Crystal & Symmetry & System & Functional & Remark & Result \\
\hline
m-HfO$_2$ & - & Cd incorporated on the Hf sublattice (Cd$_{Hf}$), total spin moment of 1 μB in the +1 charge state and 0 μB in the 0 charge state & DD-r2SCAN & the same atoms are lower as another defect; the carrier changes its orbital on the way; the host also self-traps holes; from an extrapolated curve; such barriers missed their lab check, and real ones can be far lower & classical barrier for hole capture at charge state 0 (configuration-coordinate diagram) 0.00 eV \\
wurtzite GaN & P63mc & Pt on Ga's site, net spin 2 μB at charge -1 and 1 μB at charge -2 & DD-r2SCAN & the carrier changes its orbital on the way; such barriers missed their lab check, and real ones can be far lower & classical electron capture barrier at charge -1 from the configuration coordinate diagram 0.07 eV; E$_b$ (Marcus), electron capture, q = -1 0.06 eV; ΔE$_b$ for h⁺ capture (Marcus), initial charge state -2 1.98 eV \\